Calculated properties

When Pt2CdZn in P4/mmm is calculated with DFT (PBEsol), the electronic DOS in a window of about ±0.2 eV centered on the Fermi energy is 0.226 states/eV per atom and the ⟨v$_{F}$⟩ is 10.60 10⁵ m/s.